{"formula": "C2 Ge1 Si1", "sg": "P-6m2", "case": "at 3 GPa", "xc": "r²SCAN+D3(BJ)", "average volume per atom [Å³ per atom]": 14}
{"formula": "Bi2 O7 Sr2", "sg": "Imma", "case": "+0.5% biaxial strain in the (010) plane", "xc": "HSE06", "remark": "without LO-TO splitting", "highest phonon wavenumber at q = 0 (without LO–TO splitting) [cm⁻¹]": 707}
{"formula": "Cd1 P1 Sb1", "sg": "I212121", "xc": "WC", "N(E) within ~0.2 eV of E_F [states/eV per atom]": 0.016}
{"formula": "K2GeBr4", "sg": "C2/m", "case": "-1% biaxial strain in the (001) plane", "xc": "B3PW91", "calculated min. direct gap [eV]": 3.833}